Calculated properties

Ca<sub>3</sub>Bi<sub>2</sub>O [Pbam, #55] / r2SCAN / net magnetic moment: 0.00 μB/atom
(110) MgAl<sub>2</sub>SiN<sub>4</sub> surface [I-42m, #121] / r²SCAN+rVV10 (remark: from the mean of two faces 0.8 eV apart) / semilocal electron affinity: 2.37 eV / semilocal ionisation energy: 6.14 eV
Ti3SnO8 [Immm] / G0W0 from r²SCAN / theoretical excess of the least direct gap over the band gap by G0W0, before the exciton: 0.00 eV
Lu<sub>8</sub>Bi<sub>7</sub>SbO<sub>32</sub> [C2, #5] / r²SCANh / formation energy: -2.21 eV/atom